Calculated properties

## CaAl2O4 in P6322
MS2 results
hole eff. mass (directional harmonic avg.): 2.058 m_0

## YGaH6 in R-3m, rhombohedral
HISS results
lowest zone-center optical phonon frequency (negative if imaginary): -625.5 cm-1

## Mn2GeSe4 in Cmmm, orthorhombic
HSE06 results
remark: not the ground state
lowest zone-center optical phonon frequency (negative if imaginary): 71.12 cm-1

## Ba3Te in C2/m
HSE06 results
mean density of states in a window of roughly ±0.4 eV centred on E_F: 1.038 states/eV per atom
frequency of the highest optical mode at Γ in the computed cell: 100.1 cm-1

## GdSiO in C2/m, monoclinic, uniaxially strained by +1% along [11-20]
PBEsol results
total magnetic moment per atom: 0.00 Bohr magnetons per atom

## B3PAsSb in P3m1
PBEsol results
hole eff. mass (directional harmonic avg.): 0.266 m_0
Voigt–Reuss–Hill shear modulus: 115.3 GPa
Hill Young's modulus E_H: 268.1 GPa
elastic modulus C11: 293.9 GPa
elastic modulus C12: 55.29 GPa

## MgSnS3 in R-3, rhombohedral
rVV10 results
elastic modulus C13: 40.82 GPa
elastic modulus C33: 100.4 GPa
elastic modulus C44: 22.73 GPa
Poisson's ratio (Voigt–Reuss–Hill average): 0.319

## CaZrCu2 in P4/mmm, tetragonal, in the CaZrIr2 lattice
HSE06 results
remark: doubtful
average v_F: 4.154 10⁵ m/s